Calculated properties

formula; case; functional; remark; quadrupole coupling C_Q of ⁶⁷Zn [MHz]; field-gradient asymmetry η
low-density a-InGaZnO4 (ρ = 5.53 g/cm³); "Zn atom (neighbours O at 1.89, 1.89 and 1.91 Å; nearest metal Ga at 2.99 Å; 2.59 Å from the defect) at an O vacancy (charge +2; the missing O was bonded to 2 In and 1 Zn; nearest metals In at 2.2 Å, In at 2.4 Å, Zn at 2.6 Å, Zn at 3.7 Å and Zn at 3.7 Å)"; HSE06 on r2SCAN geometries; "such values missed their lab check; a learned potential made the glass"; 54.3; 0.03